Calculated properties

## In-Ga-O in the amorphous phase (In:Ga at. ratio 1:5), Ga atom (neighbours O at 1.83, 1.85 and 1.87 Å; H at 1.52 Å; nearest metal Ga at 2.83 Å; 1.52 Å from the defect) at an O vacancy holding two H (charge 0; as two H on metals; the missing O was bonded to 3 Ga; nearest metals Ga at 1.9 Å, Ga at 1.9 Å, Ga at 2.1 Å, Ga at 3.1 Å and Ga at 3.6 Å)
HSE06 on r2SCAN geometries results
remark: such values missed their lab check; a learned potential made the glass
⁷¹Ga C_Q: -31.4 MHz
quadrupolar asymmetry: 0.67

## Ga-Zn-O in the amorphous phase (Ga:Zn at. ratio 2:1), Ga atom (bonded to 4 O; 1.96 Å from the defect) at an O vacancy with one H 3.4 Å away (charge +1; as H on metal; the missing O was bonded to 2 Ga and 1 Zn; the metals nearest to the vacant site are Ga at 1.7 Å, Ga at 2.0 Å, Zn at 2.1 Å, Ga at 3.3 Å and Zn at 3.4 Å)
LAK on r2SCAN geometries results
remark: such values missed their lab check; a learned potential made the glass
⁷¹Ga C_Q: -16.1 MHz